{"compound": "HfScCu", "space_group": "I4mm", "method": "AM05+SOC", "remark": "doubtful: it includes the strain energy of another functional's geometry", "enthalpy of formation [eV atom⁻¹]": -0.08}
{"compound": "Sc3InAlN5", "space_group": "R3m", "method": "r2SCAN", "enthalpy of formation [eV atom⁻¹]": -1.51}
{"compound": "copper aluminum tin sulfide (CuAlSnS4)", "space_group": "#82", "method": "r2SCAN", "enthalpy of formation [eV atom⁻¹]": -0.76}
{"compound": "intermetallic YSc2In3", "space_group": "#123", "method": "r²SCAN+SOC", "enthalpy of formation [eV atom⁻¹]": -0.56}
{"compound": "TaMoSSe3", "space_group": "#156", "method": "rVV10", "enthalpy of formation [eV atom⁻¹]": -0.73}
{"compound": "Ge2Si3C2", "space_group": "#160", "method": "LDA", "remark": "doubtful: it includes the strain energy of another functional's geometry", "enthalpy of formation [eV atom⁻¹]": 0.43}
{"compound": "normal spinel CuGa2O4", "method": "SOGGA", "enthalpy of formation [eV atom⁻¹]": -1.48, "experimental value": "formation enthalpy = -1228 kJ/mol (298 K)"}
{"compound": "Ag2SeI4", "space_group": "I4/m", "method": "r²SCAN+D3(BJ)-ATM", "enthalpy of formation [eV atom⁻¹]": -0.33}
{"compound": "HfSi2Ge3N8", "space_group": "#12", "method": "r2SCAN", "remark": "doubtful", "enthalpy of formation [eV atom⁻¹]": -0.56}
{"compound": "SrHfPd2", "space_group": "P4/mmm", "method": "MACE-MPA-0 (machine-learned potential)", "enthalpy of formation [eV atom⁻¹]": -0.64}
{"compound": "GeSe2", "space_group": "#152", "method": "r2SCAN", "enthalpy of formation [eV atom⁻¹]": -0.22, "experimental value": "GeSe2 (phase not stated): formation enthalpy = -93.2 kJ/mol (single crystal, 298.15 K, mean of two discrepant calorimetric methods, uncertainty 12 kJ/mol, fluorine combustion)"}
{"compound": "nickel silicide (NiSi2)", "space_group": "#58", "method": "HSE06", "enthalpy of formation [eV atom⁻¹]": -0.22, "experimental value": "NiSi2 (Fm-3m): formation enthalpy = -87 kJ/mol"}
{"compound": "ZnCdPb2P3As", "space_group": "P1", "method": "r2SCAN", "enthalpy of formation [eV atom⁻¹]": -0.05}
{"compound": "Al4PAsSb2", "space_group": "#25", "method": "r2SCAN", "enthalpy of formation [eV atom⁻¹]": -0.43}
{"compound": "MgOsO4", "space_group": "P2/c", "method": "PBEsol", "enthalpy of formation [eV atom⁻¹]": -1.61}
{"compound": "Sn4SiGe3", "space_group": "#156", "method": "PET-OMAD-S (machine-learned potential)", "enthalpy of formation [eV atom⁻¹]": 0.06}